Computed values

PBE+D3 predicts that In5GaP6 in P31m has an electron band mass of 0.05 m_e.

r2SCAN+rVV10 predicts that trigonal MgBaNa<sub>2</sub>N<sub>2</sub>O<sub>8</sub> in P-3 has an electron band mass of 0.68 m_e.

r2SCAN+rVV10 predicts that hexagonal Al<sub>2</sub>SeS in P6<sub>3</sub>mc has an electron band mass of 0.50 m_e.

r2SCAN+rVV10 gives monoclinic Pb<sub>7</sub>S<sub>6</sub>Se in C2/m (remark: doubtful) an electron band mass of 0.16 m_e.

PBE+D3(BJ) gives a sheet of InGaSe2 in P3m1 (4 layers) an electron band mass of 0.14 m_e.

DFT (PBE) gives monoclinic Cd<sub>4</sub>MgSTe<sub>4</sub> in Cm an electron band mass of 0.09 m_e.

r2SCAN+D3(BJ) predicts that Ga2TeS in R3m has an electron band mass of 0.20 m_e.

LDA (VWN) gives Sc2Ge2SeS4 in P3m1 an electron band mass of 0.32 m_e.